PET-MAD-S 1.6 (machine-learned potential) gives Sc6SiTe4S (C2/m) (remark: without LO-TO splitting) a top zone-centre optical mode of 375 cm^-1. PET-OMat-S+D3(BJ) (machine-learned potential) gives K5AgO2Se (P4/mmm, tetragonal) ([001] axis strained uniaxially by -1%) a V/N of 28.1 Å³ per atom. mBJ predicts that Ca4PdS6 (R-3c, rhombohedral) has a theoretical E_g^dir of 1.084 eV. r²SCAN predicts that Ba2CaRuSe6 (I4/m) (-2.4% biaxial strain in the (001) plane) has a net spin moment of 0.00 μB/atom. SevenNet-l3i5 (machine-learned potential) predicts that BaO4 (C2/c) (remark: doubtful: it relaxed to a cell whose proportions differ from the given one's by over 8%) has a K_0 of 33 GPa. LDA gives Au4Zn4Ge (I4/mmm, tetragonal) (cell parameters taken from Au4Ag4Ge) a mean density of states in a window of roughly ±0.2 eV centred on E_F of 0.279 states/eV per atom. r2SCAN+rVV10 gives SnGeTe3 (P-31m) a mean density of states in a window of roughly ±0.2 eV centred on E_F of 0.369 states/eV per atom, a polycrystalline shear modulus in the Voigt-Reuss-Hill approximation of 11.18 GPa, a Young's modulus (Voigt–Reuss–Hill average) of 29.45 GPa, a single-crystal elastic constant C11 of 58.50 GPa, a single-crystal elastic constant C12 of 24.44 GPa and a single-crystal elastic constant C13 of 16.50 GPa. r²SCAN predicts that YSb2O4Cl (P4/mmm, tetragonal) has a K_0 of 84 GPa. MS-B86bl gives MnNi2As (P4/mmm, tetragonal) ((001) plane strained biaxially by -1.6%) a theoretical electronic band gap of 0.00 eV. MACE-MPA-0 (machine-learned potential) gives TiAu3 (Pm-3m) a K_0 of 133 GPa. PET-MAD-S 1.6 (machine-learned potential) gives TaMoCN (P3m1, trigonal) (P3m1 chemical order, 6% hetero-pairs) a total energy minus that of the P3m1 configuration in which 12% of pairs are unlike of 7.428 meV atom⁻¹. PBEsol predicts that Sc2O3 (C2/m, monoclinic) has an orientationally averaged effective hole mass (harmonic average) of 2.509 m_0.